{"formula": "perovskite (SrTiO₃)_8 containing 2 substitutional Pb at Sr positions", "case": "one quasi-random cell, stress-free, space group Pm", "xc": "r2SCAN+rVV10", "remark": "not checked against measurements", "mean bond length of Pb [Å]": 2.746, "shortest bond of Pb [Å]": 2.557, "effective coordination number of Pb": 10.8, "largest displacement of Pb from its ideal site [Å]": 0.23, "mean bond length of Sr [Å]": 2.743, "shortest bond of Sr [Å]": 2.622}